{"formula": "Pd3RhFe6", "sg": "C2/m, no. 12", "xc": "r²SCAN", "compression modulus [GPa]": 179}
{"formula": "BiSc2O3Cl3", "sg": "P31m", "xc": "r²SCAN+rVV10", "compression modulus [GPa]": 79}
{"formula": "W13AgTe4Se22", "sg": "R3, no. 146", "xc": "r²SCAN+rVV10", "compression modulus [GPa]": 36}
{"formula": "Y2Ir", "sg": "Pnnm", "xc": "r²SCAN", "compression modulus [GPa]": 59}